Simulation summary

| Formula | Space group | System | Functional | Average ε_∞ | Mean long-wavelength refractive index |
|---|---|---|---|---|---|
| FrInO2 | I-42d | -1% uniaxial strain along [100] | r2SCAN+D3(BJ)-ATM | 3.717 | 1.928 |